First-principles data

C2Cr2MoNb (P4mm) / PBEsol / density of states N(E) averaged over approximately E_F ± 0.4 eV: 0.649 states/eV per atom
La8P4Se2S (C2/m) / HSEsol / density of states N(E) averaged over approximately E_F ± 0.4 eV: 0.429 states/eV per atom / energy relative to the composition-weighted average of La8P4S3 and La8P4Se3 in their C2/m forms: 6.404 meV/atom